Calculated properties

formula, case, functional, remark, arithmetic mean of the F-Hf ICOHP over added F atoms bonded to 2 Hf [eV], average F–Hf ICOBI of added F atoms coordinated to 2 Hf
"hydroxylated monoclinic HfO2(001), with 7.6 bridging OH per nm², after replacing 1.9 OH per nm² by F", 1.05 nm² cell, r²SCAN+rVV10, from a provisional projection, -3.86, 0.39